When zinc silicon nitride (ZnSiN2) (No. 187) is calculated with r2SCAN+D3(BJ), the DOS within ~0.2 eV of E_F is 0.256 states/eV per atom and the average band velocity magnitude at E_F is 5.111 10⁵ m/s.
We ran DFT-r2SCAN on TiTaMoSi6 (No. 3) and found that its DOS within ~0.2 eV of E_F is 0.300 states/eV per atom.